| Crystal | Space group | System | Method | Remark | Result |
|---|---|---|---|---|---|
| Ge(100)-(2×1):H,OH with one of each on every dimer and all OH along the same edge of the row | - | Hf atom (in Cl3Hf; bonded to 3 Cl, and to 2 O of the surface) of the adsorbed product of the step O-H* + HfCl4 → O-HfCl3* + HCl, θ = 0.78 nm⁻² | HSE06 ΔSCF on r2SCAN+rVV10 geometries | not checked against measurements; the product may have lower forms; less sure, as electrons probably drifted into a level that the hole pulls down; less sure for a transition metal in a compound | EB(Hf 4f7/2) − EB(Hf 4f7/2 of Hf bonded to 4 Cl in gas-phase HfCl4) -2.86 eV |
| SiO2 (amorphous, F coverage 4.1 nm⁻²) | - | etch step (*O)SiF3 + CF4(g) → *OCF3 + SiF4(g) (CF4 breaking the last Si-O back bond; once the site has reacted with 1 HF), reacting Si initially has nearest neighbors F at 1.56, 1.57 and 1.57 Å and O at 1.61 Å and loses its bond to the one at 1.61 Å, 1.45 nm² cell | transition-state theory on RPBE//r2SCAN+rVV10 | r2SCAN+rVV10 missed its lab check on barriers; one patch of a glass that a learned potential made; one site of one small amorphous model; the surface is metastable, as it has a lower form | log10(r/s⁻¹) for barrier crossing per vacant site from the gas at 1 Torr and 25 °C -63.8; log10(r/s⁻¹) for barrier crossing per vacant site from the gas at 1 Torr and 250 °C -35.8; log10(r/s⁻¹) for barrier crossing per vacant site from the gas at 1 Torr and 600 °C -20.7 |
| a 3-atom W cluster on bare monoclinic HfO2(-111) | - | lowest form found, unreacted with the surface | r2SCAN+rVV10 | this method missed its lab check; rests on an intact structure that is metastable against reacting with the surface; the flat form isn't level | average adatom–adatom binding energy per atom of the cluster, isolated-adatom reference (positive = attractive) 2.34 eV; binding energy of one atom to the rest of the adsorbed cluster, relative to an isolated adatom (positive if bound) 3.89 eV; energy per atom relative to the bulk metal 3.74 eV; Eb = (E_slab + n E_atom − E_cluster/slab)/n 4.62 eV |
| amorphous InGaZnO4 (cooled at 270 K/ps) | - | Zn atom (bonded to 4 O; 3.82 Å from the defect) at an O vacancy (charge +2; the missing O was bonded to 2 In and 1 Ga; nearest metals In at 2.6 Å, In at 2.6 Å, Zn at 2.8 Å, In at 2.9 Å and Ga at 3.1 Å) | r2SCAN | not checked against measurements; a learned potential made the glass; without the cell's charged background, about 0.2 eV higher per unit of positive charge; with the core hole its sign may differ | Zn 1s binding energy shift in the initial-state approximation, relative to the Zn mean in the pristine film 0.80 eV; initial-state zinc 1s core-electron binding energy minus that of the same atom without the defect 0.17 eV |
| bare TiN(100) | - | reaction [C6H6N]* + Ru(PhEt)(Et-chd) → [C6H6N]Ru(PhEt)* + Et-chd (Ru(PhEt)(Et-chd) = (1-ethyl-1,4-cyclohexadiene)(ethylbenzene)ruthenium) at a full inhibitor layer of aniline (bound by aniline → C6H6N* + ½ H2; 4.5 per nm²), 1.78 nm² cell, gas at 10 Pa | transition-state theory on r2SCAN+rVV10 | not checked against measurements; from a constrained structure, not a true saddle; its electronic state is in doubt; the final products' energy is unknown; with estimated vibrations | log10 of the net turnover frequency in s⁻¹ at 150 °C, neglecting competing reactions -69.4; log10 of the net turnover frequency in s⁻¹ at 250 °C, neglecting competing reactions -56.4; log10 of the net turnover frequency in s⁻¹ at 350 °C, neglecting competing reactions -47.5 |
| Ru interstitial in a-Ga2O3 | - | q = +1, midgap Fermi level, mean over the most stable site in each supercell | DD-PBE0 on r2SCAN geometries | not checked against measurements; a learned potential made the glass; an electronic state is unsure | insertion energy relative to an isolated Ru atom -4.48 eV |
| the gas-phase dissociation ZnMe(dmp)⁺ → ZnMe + dmp⁺ (rearranged) | - | dmp: 3-dimethylaminopropyl | ωB97M-V//ωB97X-D3(BJ) | not checked against measurements | reaction energy for dissociation at 0 K 1.05 eV |
| fcc rhodium | - | diffusion of interstitial B, path: the lowest for long-range travel | PBEsol | this method missed its lab check | lowest principal component of the activation elastic dipole tensor, transition state minus the orientation average of the ground state (positive if the crystal expands) -0.8 eV; ΔP2 (ΔP1 ≤ ΔP2 ≤ ΔP3), principal values of the saddle-point elastic dipole minus the orientation-averaged ground-state dipole, positive = expansive 8.8 eV; largest eigenvalue of ΔPij = Pij(saddle) − ⟨Pij(ground state)⟩ averaged over orientations (positive for lattice expansion) 8.8 eV |
| gas-phase electron-impact dissociative ionization Se(NH2) + e⁻ → NH2⁺ + Se + 2e⁻ | - | - | r2SCAN-D4//ωB97X-D3(BJ) | not checked against measurements | thermochemical onset at 0 K 13.82 eV |
| adsorbed Al(CH3) on the Al/Ni-terminated (110) surface of NiAl | - | surface cell area 0.94 nm² | rev-vdW-DF2 | not checked against measurements | E_form per adsorbate (mean, 1.1 nm⁻², reference states Al(s), CH4(g), H2(g)) -0.31 eV; E_form per adsorbate (mean, 2.1 nm⁻², reference states Al(s), CH4(g), H2(g)) -0.35 eV; E_form per adsorbate (mean, 3.2 nm⁻², reference states Al(s), CH4(g), H2(g)) -0.36 eV; E_form per adsorbate (mean, 4.3 nm⁻², reference states Al(s), CH4(g), H2(g)) -0.39 eV; E_form per adsorbate (mean, 5.3 nm⁻², reference states Al(s), CH4(g), H2(g)) -0.39 eV; E_form per adsorbate (mean, 6.4 nm⁻², reference states Al(s), CH4(g), H2(g)) -0.38 eV |
| zinc-blende GaAs | F-43m | O on As's site next to a vacancy of Ga, charge -1, spin 1/2, about Cs symmetry, nucleus: As with 3 Ga at 2.43 to 2.47 Å, with the most spin, mean of 2 alike | HSE06 | the isotropic part lacks core polarization; in a test radical the isotropic part was over 25% off the all-electron value | ⁷⁵As A-tensor principal value closest to zero 321 MHz; intermediate-magnitude principal value of the ⁷⁵As hyperfine tensor 326 MHz; arsenic-75 hyperfine tensor eigenvalue with the largest absolute value 597 MHz |
| the reaction SiCl3CH3* → SiCl2CH3* + Cl* on Si-terminated NiSi2(111) | - | - | optB88-vdW//rev-vdW-DF2 | not checked against measurements | ΔE_rxn (species adsorbed separately) -0.91 eV |
| a-In–Ga–Zn–O with cation ratio In:Ga:Zn = 2:1:1 | - | Ga atom (bonded to 4 O; 3.44 Å from the defect) at interstitial H (charge -1; as H on metal; nearest metals In at 1.9 Å, In at 1.9 Å, In at 2.9 Å, Zn at 3.3 Å and Ga at 3.4 Å) | r2SCAN | such values missed their lab check; a learned potential made the glass; usually not the lowest form at this charge | C_Q(⁷¹Ga) 16.0 MHz; asymmetry ηQ of the quadrupole coupling tensor 0.70 |
| one Zr atom on a perfect, vacancy-free 1T-ZrS2 ML sheet (freestanding) | - | adsorbed state, 48-atom supercell of the sheet | HSE06+rVV10 on r2SCAN+rVV10 geometries | - | ε_HOMO relative to E_vac on the atom's side -5.05 eV; ε_LUMO relative to E_vac on the atom's side -4.45 eV |
| alpha-Al2O3 | R-3c | Sr on Al's site, charge -1, Sr relaxed off the site, no free-carrier scattering, 1e20 defects/cm³, averaged over directions | HSE06 (partly with r2SCAN force constants) + T-matrix and Boltzmann transport | the same calculation in r2SCAN missed its lab check on dopants that give free carriers; the defect's scattering is probably a little low | lattice contribution to thermal conductivity at 300 K including boundary scattering with Lb = 20 nm 10.2 W/(m K); lattice contribution to thermal conductivity at 300 K including boundary scattering with Lb = 100 nm 15.4 W/(m K); lattice contribution to thermal conductivity at 300 K including boundary scattering with Lb = 1000 nm 22.0 W/(m K) |
| amorphous Si3N4 surface with 4.3 NH2 nm⁻² and 4.3 NH nm⁻² | - | Mo(CO)6 adsorbed on a full inhibitor layer of acetic acid (bound by AcOH + NH2* → C2H3O2* + NH3; 4.3 per nm²), less one molecule per cell,, 1.16 nm² supercell | transition-state theory on HSE06-D3(BJ)//r2SCAN+rVV10 | not checked against measurements; one patch of a glass that a learned potential made; the slab has a lower form; with estimated vibrations | Arrhenius parameter Ea of molecular desorption at 250 °C 0.54 eV; log10 of the rate coefficient for molecular desorption in s⁻¹ at 150 °C 10.0; log10 of the rate coefficient for molecular desorption in s⁻¹ at 250 °C 11.2; log10 of the rate coefficient for molecular desorption in s⁻¹ at 350 °C 12.1 |
| thermal ALD of WSi2 on Si-terminated tetragonal WSi2(112) from W(C6H6)2, then SiH3N(CH3)2 | - | doses: 10 Pa for 2 s then 100 Pa for 10 s, with 5 s purges | a mean-field microkinetic model on r2SCAN+rVV10//rev-vdW-DF2 (worse than guessing on published processes) | this model missed its lab check; the model has no sink for the precursor's carbon, so any that stays limits growth; saturation is unsure, as dense layers rebuild the surface; no growth of WSi2, with solid SiC favoured; that may be false, as this functional puts deposition too far uphill; the lack of growth may be false, as a ligand can't leave in the model | net Si GPC at 100 °C 0.00 atoms/nm²; net W GPC at 100 °C 0.00 atoms/nm² |
| near-interface dangling-bond defect on a C atom bonded to three Si atoms, in SiO2 on the polar (0001)/(000-1) surfaces of 4H-SiC | - | 0.8 Å into the 4H-SiC from interface 2, the C face, (000-1), of 4H-SiC against SiO2, total charge 0, reaction: C• + H2O → C-OH + H | RPBE | one path at one site in one model; not checked against measurements | initial-state energy relative to the isolated neutral dangling bond and gas-phase H2O 1.17 eV; transition-state energy relative to the isolated neutral dangling bond and gas-phase H2O 3.38 eV; final-state energy relative to the isolated neutral dangling bond and gas-phase H2O 2.65 eV |
| w-AlN:Lu with Lu at 8.33% of cation sites | - | uniform switching path through layered-hexagonal, (0001) film, ε_biax = -1%, one quasirandom Al44Lu4N48 cell | HSE06 on r2SCAN+rVV10 geometries | not checked against measurements | ferroelectric switching barrier 481.3 meV per formula unit |
| combined attack of HF and H3O⁺ on a GeCl3-OGeH3 cluster representing GeO2 with Ge–O bond rupture in aqueous medium | - | 3 extra explicit H2O, [preassociated etchant] = 1 M, associative mechanism | r2SCAN-D4/SMD//B3LYP-D4 | this method missed its lab check; in ωB97M-V/SMD it lies below a neighboring minimum, so is no barrier from that side | ΔG‡(TS2, H transfer) measured from the separated reactants at 25 °C 33.9 kJ/mol |
| ring ligand loss from adsorbed Ta(cyclo[CCHCHCHCH])(CO)4 to give Ta(CO)4* and cyclo[CCHCHCHCH]* on the Al termination of Al3Ta(110) | - | - | r2SCAN+rVV10//rev-vdW-DF2 | this method puts whole depositions too far uphill | ΔE_rxn (species adsorbed separately) 0.16 eV |
| trimolybdenum silicide | Pm-3n, no. 223 | randomly placed Si atoms on Mo sites, 8% of Mo sites, equivalent to 6.2 per 100 total lattice sites | PBEsol | - | root mean square deviation (RMSD) of atomic positions from the lattice sites 0.08 angstrom; largest principal strain against the perfect crystal at equal volume (in any cell, uncertain by up to 2 points) 0.7 % |
| the reaction NH3* → NH2* + H* on Ir(111) precovered with 7.8 F per nm² | - | 1.03 nm² cell | harmonic transition-state theory on rev-vdW-DF2 | this method missed its lab check on clean surfaces' barriers | log10 of the forward rate constant in s⁻¹ at 200 °C -6.9; log10 of the forward rate constant in s⁻¹ at 300 °C -3.3; log10 of the forward rate constant in s⁻¹ at 400 °C -0.8; log10 kb (s⁻¹ per site, unit coverages) at 300 °C 6.1 |
| gaseous BMe2(NHMe) | - | name: dimethyl(methylamino)borane | CCSD(T)//ωB97X-D3(BJ) | - | first vertical ionization energy 9.68 eV |